According to a tunnelling model on r²SCAN (unrelaxed), B_Si at the a-Ti₀.₅₀Si₀.₅₀/Si contact (plane 3, site 1, 4 Si neighbours, sample 3) has a log10 of the contact resistivity in Ω cm² of -8.92.